Computed values

The band of the scissor of NH2 bonded to Si (one mode per cell) at the reacting site after the step N-HfCl3* + NH3 → N-HfCl2(NH2)* + HCl (earlier: HfCl4 binds at N-H and loses Cl as HCl) on β-Si3N4(0001) with 6.0 NH2/nm² and 6.0 NH/nm² (in-plane cell area of 1.5 nm²) was studied in PBEsol (remark: not checked against measurements; the product may have lower forms), where its infrared intensity (per cell, field normal to the surface) equals 20 km/mol.

Within rev-vdW-DF2, the band of the scissor of GeH2 bonded to Ge (mixed with the scissor of GeH2 bonded to Ge and Si; one mode per cell) at the reacting site after the step Ge2H6(g) → Ge2H5* + H* (at neighbouring atoms of two dimers in one row (bare Si and bare Si)) on pristine Si(001)(2×1) (in-plane cell area of 2.4 nm²) (remark: not checked against measurements; the product may have lower forms) is found to have an infrared intensity (per cell, field normal to the surface) of 2.1 km/mol.